formula; symmetry; experiment; method; theoretical density [g/cc]; signed distance to the hull of all other phases (positive above) [meV per atom]; atomization energy per atom [eV per atom]; electronic DOS g(EF) [per eV per atom]
PdSi; P2₁3; PdSi (MnP type, Pnma): density = 7.62 g/cm³ (X-ray density); r2SCAN meta-GGA; 7.88; 213; 4.68; 0.21